Computed values

## (CH$_3$)$_3$CNH$_2$ on C$_2$H$_5$-precovered Ru(0001) (4.9 C$_2$H$_5$/nm²), 1.02 nm² cell
optB88-vdW//rev-vdW-DF2 results
remark: the same calculation in rev-vdW-DF2 missed its lab check on clean surfaces; the layer rearranges into a higher form than its reference, and a lower one may exist; the layer has a lower arrangement that the search missed; the search may have missed a lower arrangement of the layer
surface binding energy of the adsorbate, E$_b$ (negative if bound): -0.75 eV
ΔE$_{ads}$ relative to the clean surface (positive = weaker adsorption): 0.74 eV

## H$_2$O$_2$ adsorbed on the (111) surface of Rh precovered with 2.5 Me-amd per nm², 1.57 nm² cell, Me-amd: N,N'-dimethylacetamidinate
rev-vdW-DF2 results
remark: this method missed its lab check on clean surfaces
surface binding energy of the adsorbate, E$_b$ (negative if bound): -0.85 eV

## AlEt3 adsorbed on amorphous HfO2 with 6.7 F per nm², coverage 0.84 per nm², intact
HSE06-D3//r2SCAN+rVV10 results
remark: not checked against measurements; one small patch, and a learned potential made the glass; counts from the monomer, though the vapour can be largely dimers; the surface is metastable, as it has a lower form
adsorption energy, negative when adsorption is favourable: -2.13 eV